Simulation summary

Crystal & System & Functional & Remark & IP (bulk VBM, average of both sides) [eV] \\
\hline
freestanding (100) film of cubic-phase CeO$_2$ (fluorite, space group Fm-3m) with a thickness of 6 cation layers & with 1 HF taken up on each face per 29 Å² cell & HSE06 on r2SCAN+rVV10 geometries & this method missed its lab check; sensitive to the arrangement of H; the k-mesh can miss a band edge & 8.33 \\